Simulation summary

MACE-MPA-0+D3(BJ) (machine-learned potential) predicts that GaAlIn2S2Se2 (Pm) has a formation energy of -0.6 eV per atom.
DFT-HSE06 predicts that neutral Cu_i in Mo4STe7 (P3m1) (36-atom simulation cell) (remark: doubtful: the step to a band edge, which was taken from another method's bands, may not hold here) has a computed E_gap (HOMO-LUMO) of 0.000 eV.